Crystal; Symmetry; Case; Method; Remark; Substitution energy [eV]
SrBi2O4; C2/m; O-site S (S_{O}) (site 2 of 4), 1 in 16; hybrid DFT (HSE06); doubtful: it includes the strain energy of another functional's geometry; 1.43